DFT results

When Co2InSn (Fm-3m) is calculated with r2SCAN, the incompressibility is 141 GPa.